Formula	Symmetry	System	Functional	Strain-induced change in total energy [meV per atom]	avg. in-plane stress (+ = tension) [GPa]
rhombohedral AlTi2C	R-3m, #166	-1% (11-20) biaxial strain	PET-OMat-S (machine-learned potential)	2.704	-3.127